Calculated properties

tetragonal FePt3 in No. 123, tungsten atom occupying an iron lattice site (W_Fe), 1-in-8 replacement / r2SCAN meta-GGA / lattice constant a 3.899 Å / lattice constant c 3.878 Å / mean distance from the doped site to its 12 nearest neighbours 2.739 Å / change in volume per atom 0.598 %